cubic perovskite strontium titanate, vanadium incorporated on the strontium sublattice; DFT (r2SCAN); nearest-neighbour V–O distance, charge state 0 2.02 Å; off-centre displacement of the V atom at charge 0 0.96 Å